First-principles data

compound & space group & theory & theoretical density [g/cm³] & average nearest-neighbor distance ⟨d$_{NN}$⟩ [Å] & lattice parameter along the a axis [Å] & unit-cell parameter b [Å] & c lattice constant [Å] & mean bond length between the Ba site and its 6 nearest neighbours [Å] \\
\hline
orthorhombic ordered BaSe$_{0.75}$Te$_{0.25}$ & Pmmm & DFT-r2SCAN & 4.917 & 3.338 & 4.767 & 6.771 & 9.561 & 3.379 \\